We ran GGA-PBEsol on the (11-20) facet of hexagonal HfN (hafnium mononitride) (P6_3mc) (t_film = 6.9 Å) and found that its mean distance to the nearest neighbour is 2.038 Å, its distance between the film's outermost nuclei is 5.132 Å and its shortest distance between two atoms is 2.013 Å.

We ran GGA-PBEsol on the (110) facet of cubic AgCdSb (F-43m) (t_film = 11.6 Å) and found that its mean distance to the nearest neighbour is 2.800 Å, its distance between the film's outermost nuclei is 9.501 Å and its shortest distance between two atoms is 2.729 Å.

When the (11-20) facet of rhombohedral ordered InAs0.4Sb0.6 (R3m) (t_film = 9.0 Å) is calculated with r²SCAN, the mean distance to the nearest neighbour is 2.727 Å, the distance between the film's outermost nuclei is 7.707 Å and the shortest distance between two atoms is 2.619 Å.

We ran GGA-PBE on the (0001) facet of tellurium-I (t_film = 10.0 Å) and found that its mean distance to the nearest neighbour is 2.807 Å, its distance between the film's outermost nuclei is 7.129 Å and its shortest distance between two atoms is 2.724 Å.

When the (111) facet of cubic AuCd3 (Pm-3m) (t_film = 4.9 Å) is calculated with GGA-PBEsol, the mean distance to the nearest neighbour is 2.973 Å, the distance between the film's outermost nuclei is 2.581 Å and the shortest distance between two atoms is 2.973 Å.

When the (010) facet of monoclinic Bi3Sb (Cm) (t_film = 4.5 Å) is calculated with GGA-PBE, the mean distance to the nearest neighbour is 3.041 Å, the distance between the film's outermost nuclei is 2.727 Å and the shortest distance between two atoms is 3.002 Å.

When a two-dimensional (2D) nanosheet of tetragonal SnCuO2 (P4mm) (4L) is calculated with PBE+D3(BJ), the mean distance to the nearest neighbour is 2.030 Å, the height between the outermost atoms is 14.07 Å and the mean spacing of the layers is 4.182 Å.

We ran GGA-PBEsol on the (100) facet of tetragonal Ba-122 (t_film = 7.8 Å) and found that its mean distance to the nearest neighbour is 2.496 Å, its distance between the film's outermost nuclei is 6.168 Å and its shortest distance between two atoms is 2.267 Å.

When the (110) facet of tetragonal ordered Ba0.5Sr0.5O (P4/mmm) (t_film = 8.0 Å) is calculated with GGA-PBEsol, the mean distance to the nearest neighbour is 2.570 Å, the distance between the film's outermost nuclei is 5.553 Å and the shortest distance between two atoms is 2.461 Å.

When the (10-11) surface of In2S3 (R-3c) (11.0 Å film) is calculated with GGA-PBE, the mean distance to the nearest neighbour is 2.549 Å, the distance between the film's outermost nuclei is 9.601 Å and the shortest distance between two atoms is 2.529 Å.

When the (010) facet of orthorhombic TaTiSi2 (Pmc2_1) (t_film = 5.0 Å) is calculated with GGA-PBEsol, the mean distance to the nearest neighbour is 2.485 Å, the distance between the film's outermost nuclei is 4.393 Å and the shortest distance between two atoms is 2.397 Å.

We ran GGA-PBEsol on the (11-20) facet of rhombohedral aluminium carbide (t_film = 6.7 Å) and found that its mean distance to the nearest neighbour is 1.952 Å, its distance between the film's outermost nuclei is 5.171 Å and its shortest distance between two atoms is 1.924 Å.

We ran GGA-PBEsol on a (110) film of MgZnO2 (about 8 Å thick ({100} on the underlying cubic axes), with Sn for the outermost Zn) and found that its mean distance to the nearest neighbour is 2.104 Å, its height between the outermost atoms is 8.282 Å and its distance from a replaced site to the nearest atom of the rest of the film is 2.289 Å.

When the (11-20) surface of delafossite LaCuO2 (R-3m) (5.8 Å film) is calculated with GGA-PBE, the mean distance to the nearest neighbour is 1.937 Å, the distance between the film's outermost nuclei is 3.641 Å and the shortest distance between two atoms is 1.804 Å.

When the (11-20) facet of hexagonal cesium magnesium trichloride (t_film = 7.4 Å) is calculated with GGA-PBE, the mean distance to the nearest neighbour is 2.693 Å, the distance between the film's outermost nuclei is 6.721 Å and the shortest distance between two atoms is 2.447 Å.

We ran GGA-PBE on the (110) facet of chalcopyrite beryllium silicon nitride (I-42d) (t_film = 7.2 Å) and found that its mean distance to the nearest neighbour is 1.707 Å, its distance between the film's outermost nuclei is 5.883 Å and its shortest distance between two atoms is 1.616 Å.

We ran r²SCAN on the (100) facet of orthorhombic InGa2PAs2 (Imm2) (t_film = 6.1 Å) and found that its mean distance to the nearest neighbour is 2.413 Å, its distance between the film's outermost nuclei is 4.513 Å and its shortest distance between two atoms is 2.314 Å.

When a sheet of LuLaTe6 (Amm2) (1 layer) is calculated with PBE+D3(BJ), the mean distance to the nearest neighbour is 3.110 Å, the height between the outermost atoms is 9.185 Å and the lattice constant a is 4.326 Å.

We ran PBE+D3(BJ) on a sheet of ZrMo2O8 (P-3m1) (3 layers) and found that its mean distance to the nearest neighbour is 1.791 Å, its height between the outermost atoms is 18.86 Å and its mean spacing of the layers is 5.954 Å.

When a two-dimensional (2D) nanosheet of monoclinic TiMoS4 (Cm) (1 ML) is calculated with PBE+D3(BJ), the mean distance to the nearest neighbour is 2.403 Å, the height between the outermost atoms is 3.091 Å, the lattice constant a is 3.199 Å and the lattice constant b is 5.634 Å.

When the (100) facet of orthorhombic ordered Zr0.5Ti0.5Si (Pmn2_1) (t_film = 3.7 Å) is calculated with GGA-PBE, the mean distance to the nearest neighbour is 2.522 Å, the distance between the film's outermost nuclei is 2.115 Å and the shortest distance between two atoms is 2.409 Å.

We ran GGA-PBE on the (11-20) facet of trigonal AgCuCl2 (P3m1) (t_film = 5.9 Å) and found that its mean distance to the nearest neighbour is 2.325 Å, its distance between the film's outermost nuclei is 4.486 Å and its shortest distance between two atoms is 2.237 Å.

When the (11-20) facet of rhombohedral ordered Cd0.5Zn0.5Te (R3m) (t_film = 8.9 Å) is calculated with GGA-PBEsol, the mean distance to the nearest neighbour is 2.644 Å, the distance between the film's outermost nuclei is 7.460 Å and the shortest distance between two atoms is 2.583 Å.

We ran GGA-PBE on the (100) facet of orthorhombic GeHfO4 (Cmmm) (t_film = 6.6 Å) and found that its mean distance to the nearest neighbour is 1.890 Å, its distance between the film's outermost nuclei is 6.272 Å and its shortest distance between two atoms is 1.766 Å.